{"formula": "anatase (TiO2)", "case": "pressurized to 6 GPa", "xc": "r2SCAN", "enthalpy relative to the fluorite structure [meV/atom]": -203.8}